Simulation summary

DFT (LDA) run on AbA-BcB-CbC-AcA-stacked 4-layer WS2, sites lettered from the bottom, anions in capitals (remark: not checked against measurements) finished: valence band edge referenced to the upper vacuum level = -5.242 eV, conduction band minimum relative to the top vacuum level = -4.244 eV